Computed values

Within rev-vdW-DF2, NdBiO2Br2 (space group P4mm, No. 99) is found to have a volume of 21 Å³ per atom. LiAlRe2O8 (space group Cmmm, No. 65) was studied in r²SCAN, where its volume equals 10 Å³ per atom. Within r2SCAN+rVV10, thallium antimony telluride (space group R-3m, No. 166) is found to have a shear modulus of 17 GPa and a Young's modulus of 44 GPa. Within r²SCAN, Zr2Ir (space group Fd-3m, No. 227) is found to have a formation energy of -0.7 eV per atom. Within HSE, RbSrBi (space group F-43m, No. 216) is found to have a computed least direct gap of 1.38 eV. Na2CoSi4O10 (space group P-1, No. 2) was studied in r2SCAN+U, where its volume equals 13 Å³ per atom. Within r²SCAN, ZrFeIr2Pt2 (space group I4/mmm, No. 139) is found to have a density of 16.86 g/cm³, a cohesive energy of 6.68 eV/atom and a states at Fermi level of 0.725 per eV per atom. When LaCoO3 (R-3c) is measured, the density is 7280 kg/m³, or 7.28 g/cm³ (298 K, theoretical density from lattice constants). Within r2SCAN+U, lanthanum cobaltite (space group P-1, No. 2) is found to have a density of 7.11 g/cm³.